HSE06 ΔSCF on r²SCAN+rVV10 geometries predicts that a Cl atom (bonded to Si; Cl-Si 2.21 Å) of intact adsorbed Si2Cl6 on bare m-ZrO2(-111) surface (coverage 0.75 × 10¹⁴ cm⁻²) (remark: not checked against measurements; at best metastable, as a reacted form is lower) has a Cl 2p3/2 binding energy minus that of Cl bonded to Si in gaseous Si2Cl6 of -3.21 eV.

HSE06 ΔSCF on r²SCAN+rVV10 geometries predicts that a Cl atom (in Cl3Hf; bonded to Hf) of reacted HfCl4 (split into Cl3Hf (on Ga and O) and Cl (on Ga)) on bare β-Ga2O3(010) (coverage 0.73 per nm²) (remark: not checked against measurements; the surface is metastable, as it has a lower form; other products may be lower) has a Cl 2p3/2 binding energy minus that of Cl bonded to Hf in gaseous HfCl4 of -2.43 eV.

PBEsol ΔSCF on r²SCAN+rVV10 geometries gives a Cl atom (bonded to Si of the surface) of reacted ZrCl4 (split into Cl3FZr (with F from the slab, on F) and Cl (on Si)) on Si(111), with one F on each top Si atom (coverage 0.87 per nm²) (remark: not checked against measurements; an idealized termination; other products may be lower) a Cl 2p3/2 binding energy minus that of Cl bonded to Zr in gaseous ZrCl4 of -0.69 eV.

r²SCAN ΔSCF on r²SCAN+rVV10 geometries gives a Cl atom (bonded to Nb; Cl-Nb 2.32 Å; one of 2 alike) of intact adsorbed NbCl5 on hydroxylated (-111) surface of monoclinic HfO2 with 2.3 terminal and 2.3 bridging OH groups per nm² (coverage 0.76 × 10¹⁴ cm⁻²) (remark: not checked against measurements; a bond of the surface opens) a core-level Cl 2p3/2 binding-energy shift relative to Cl bonded to Nb in gaseous NbCl5, a mean over 5 such atoms of -1.83 eV, an initial-state Cl 2p3/2 core-level shift vs. Cl bonded to Nb in gas-phase NbCl5, averaged over 5 such atoms of -0.73 eV and a final-state effect on the Cl 2p3/2 BE shift, referenced to Cl bonded to Nb in the gas-phase NbCl5 molecule (average of 5 such atoms) of -1.10 eV.